Zn4CdSe4Te in R3m; SOGGA (remark: doubtful: it includes the strain energy of another functional's geometry); formation energy -0.5 eV per atom